Calculated properties

orthorhombic Y₂FeCo₂ (Cmce, No. 64) | r²SCAN | shear modulus 26 GPa | Young's modulus 71 GPa
hexagonal V₃C (P6₃22, No. 182), (101̄1) slab | r²SCAN | surface energy 2.80 J/m2
NiWO4 (P2/c) | r²SCAN | formation energy -1.99 eV/atom [experimental value: formation enthalpy -1128.8 kJ/mol (monoclinic, 298 K)]
monoclinic HfV₂O₆ (C2/m, No. 12) | HSE06 (remark: the magnetic order is undecided) | magnetic moment 0.00 μB/atom
tetragonal BaMoO₄ | G0W0 from HSE06 | least direct gap by G0W0 from HSE06 6.95 eV | excess of the least direct gap over the band gap by G0W0 from HSE06 0.00 eV [experimental value: optical gap 4.3 eV (scheelite, powder, solid-state synthesis at 900 C, crystallite size 154 nm, UV-Vis absorption)]
triclinic Li₂BiSe₃ (P1̄, No. 2) | HSE06 | computed least direct gap 1.54 eV | computed band gap with spin-orbit coupling 1.21 eV
HfV3O9 (C2), double counting: following, bands: r2scan, kelvin: 600 | r2SCAN+DMFT at 600 K, paramagnetic | gap of the paramagnet by DMFT 1.3 eV | paramagnet's largest lasting local moment along one axis by DMFT 0.97 μB | largest instantaneous local moment along one axis by DMFT 1.59 μB
PaCF (R-3m) | r²SCAN | magnetic moment 0.00 μB/atom
monoclinic SiC₄H₈Br₄ (P2₁/m, No. 11) | r²SCAN | magnetic moment 0.00 μB/atom
rhombohedral Pb₃SnTe₄ (R3̄m, No. 166) | r2SCAN+rVV10 | magnetic moment 0.00 μB/atom
AcPd2B (P6222) | r²SCAN | density 9.92 g/cm³ | energy above competing phases 157 meV/atom | cohesive energy 5.07 eV/atom | states at Fermi level 0.29 per eV per atom
C15 HfCo₂ | r²SCAN | shear modulus 90 GPa | Young's modulus 232 GPa